DFT results

When Zr5Ga2Sb (Fmmm, No. 69) is calculated with DFT-PBEsol, the density of states within about 0.4 eV of the Fermi energy is 1.111 states/eV per atom.